Crystal; Symmetry; Method; Formation energy [eV/atom]
Ba2Sc2O5; Ima2; PBE0; -3.27
Pr4SiTe3; I4/mmm; r²SCAN+rVV10; -1.53